First-principles data

## the reaction MoOCl* → MoCl* + O* on Mo(110) precovered with 10.7 O per nm², 1.12 nm² cell
r²SCAN+rVV10//rev-vdW-DF2 results
remark: the same calculation in rev-vdW-DF2 missed its lab check on clean surfaces' barriers; the layer has a lower arrangement that the search missed; the barrier may be too high, as the path starts above the reactants' lowest state; the saddle has no imaginary mode on a rigid slab; the layer rearranges into a higher form than its reference, and a lower one may exist
difference in gas-referenced transition-state energy between the covered and clean surfaces (covered − clean): 2.31 eV

## hydroxylated monoclinic ZrO2 (-111) surface with a bridging OH density of 4.5 nm⁻², reaction O-H* + Hf(NEtMe)4 → O-Hf(NEtMe)3* + HNEtMe (Hf(NEtMe)4 = tetrakis(ethylmethylamido)hafnium), A = 1.33 nm², P = 10 Pa
transition-state theory on ωB97M-V//r²SCAN+rVV10 results
remark: r2SCAN+rVV10 missed its lab check on sticking probabilities; includes a rearrangement of the surface; with estimated vibrations
decadic logarithm of the rate coefficient in s⁻¹ for reaction out of the adsorbed state at 250 °C: 10.3

## Ir(111) with 1.0×10¹⁴ Br/cm² on its terrace, etch step *Ir + *Br → IrBr(g) (the Ir is an adatom, and takes Br from the terrace), surface area of 1.02 nm² per cell
rev-vdW-DF2//r²SCAN+rVV10 results
remark: not checked against measurements; its electronic state is in doubt; the open-shell product is less sure
energy change of reaction through to fully separated products: 5.05 eV

## methylated amorphous SiO2 with 2.8 × 10¹⁴ Si-CH3/cm² and 1.4 × 10¹⁴ OH/cm² (SiOCH model), reaction Ru(chd)(CO)3 → Ru(chd)(CO)2* + CO (Ru(chd)(CO)3 = tricarbonyl(1,3-cyclohexadiene)ruthenium) at a full inhibitor layer of acetic acid (bound by AcOH + OH* → C2H3O2* + H2O; 0.7 per nm²), A = 1.45 nm², P = 10 Pa
transition-state theory on ωB97M-V//r²SCAN+rVV10 results
remark: not checked against measurements; an unconfirmed saddle; one patch of a glass that a learned potential made; the slab may have a lower form; with estimated vibrations
log10 of the net rate per site in s⁻¹ at 150 °C, ignoring competing reactions: -10.2
log10 of the net rate per site in s⁻¹ at 250 °C, ignoring competing reactions: -8.4
log10 of the net rate per site in s⁻¹ at 350 °C, ignoring competing reactions: -7.1

## the gas-phase reaction Rh(acac)(C2H4)2 + H2 → RhH(C2H4)2 + Hacac, acac: acetylacetonato
ωB97M(2)//PBE0-D3(BJ) results
remark: not checked against measurements
ΔrH(298 K): 150.0 kJ/mol

## amorphous-phase HfF4, reaction Hf* + NH3(g) → Hf(NH3)* at a top Hf atom (originally bonded to 6 F), surface area of 1.39 nm² per cell
HSE06-D3(BJ)//r²SCAN+rVV10 results
remark: not checked against measurements; one site of one small amorphous model
ligand uptake energy (negative = exothermic): -1.65 eV

## CeO2 (Fm-3m, #225), fluorite structure, (001)[110] shear, other stress components relaxed
DFT-r2SCAN results
minimum acoustic wave modulus ρv_min² (17.5% shear strain): 34.9 GPa
minimum acoustic wave modulus ρv_min² (21% shear strain): 26.6 GPa

## VSi2 (P6222), H trapped at a vacancy of Si, H next to 2 V and 1 Si
RPBE on rescaled r²SCAN geometries results
remark: not checked against measurements
Eb of interstitial H to the vacancy (no ZPE, Eb > 0 for attraction): 0.93 eV
vacancy trap binding energy for the hydrogen interstitial (attraction positive, r2SCAN ZPVE included): 0.99 eV